Simulation summary

We ran DFT (LDA) on a bilayer of GaSe-type GaInSe2 (Se-Ga-In-Se from the bottom) sliding from AbbA BccB to AbbA CaaC stacking (stacking listed bottom to top, anions in uppercase) (remark: not checked against measurements) and found that its peak interlayer shear stress (out of AbbA BccB stacking) is 358 MPa.

When a PtSSe (Se-Pt-S from the bottom) on PtSe2 bilayer sliding from AbC AcB to AbC BaC stacking (site order bottom to top, uppercase = anion, coherently strained layers) is calculated with DFT (LDA) (remark: not checked against measurements), the peak sliding shear stress from the AbC BaC stacking configuration is 752 MPa.

We ran optB86b-vdW on an antiparallel-stacked PtS2 bilayer (interlayer sliding, AbC AcB → AbC BaC) (at 8 GPa vertical pressure, sites listed from the bottom up, capitals for anions) (remark: not checked against measurements) and found that its maximum lateral force per unit area during interlayer sliding is 1822 MPa.

We ran r2SCAN+rVV10 on a bilayer of GaSe-type GaInS2 (S-Ga-In-S from the bottom) on SnS2 sliding from AbC AbbA to AbC BccB stacking (site order bottom to top, uppercase = anion, coherently strained layers) (remark: not checked against measurements; the shear stress is rough) and found that its peak interlayer shear stress (out of AbC BccB stacking) is 334 MPa.

We ran r2SCAN+rVV10 on untwisted (0°) bilayer GaSe under in-plane interlayer translation from AbbA BccB to AbbA CaaC (anion sites in capitals, lowest plane first, at a biaxial strain of -2%) (remark: not checked against measurements; the shear stress is rough) and found that its maximum lateral force per unit area during interlayer sliding is 243 MPa.

We ran r2SCAN+rVV10 on a bilayer of GaSe-type GaInS2 (S-Ga-In-S from the bottom) on GaSe-type GaInS2 (S-In-Ga-S from the bottom) sliding from AbbA BaaB to AbbA CbbC stacking (stacking listed bottom to top, anions in uppercase) (remark: not checked against measurements; the shear stress is rough) and found that its peak interlayer shear stress (out of AbbA BaaB stacking) is 330 MPa.

When a bilayer of HfSSe (S-Hf-Se from the bottom) sliding from AbC AbC to AbC BcA stacking (stacking listed bottom to top, anions in uppercase) is calculated with DFT (LDA) (remark: not checked against measurements), the interlayer shear strength τs out of AbC AbC stacking is 611 MPa.

We ran DFT (LDA) on an antiparallel bilayer of CdI2-type ZnBr2 on SnS2 sliding from AbC AcB to AbC BaC stacking (site order bottom to top, uppercase = anion, coherently strained layers) (remark: not checked against measurements) and found that its peak sliding shear stress from the AbC AcB stacking configuration is 307 MPa.

When an antiparallel bilayer of H-WTe2 on GaS sliding from AbbA BaB to AbbA CbC stacking (site order bottom to top, uppercase = anion, coherently strained layers) is calculated with r2SCAN+rVV10 (remark: not checked against measurements; the shear stress is rough), the peak interlayer shear stress (out of AbbA BaB stacking) is 413 MPa.

We ran DFT (LDA) on a bilayer of GaSe-type Ga2SSe (S-Ga-Ga-Se from the bottom) on GaS sliding from AbbA BaaB to AbbA CbbC stacking (site order bottom to top, uppercase = anion, coherently strained layers) (remark: not checked against measurements) and found that its peak interlayer shear stress (out of AbbA BaaB stacking) is 294 MPa.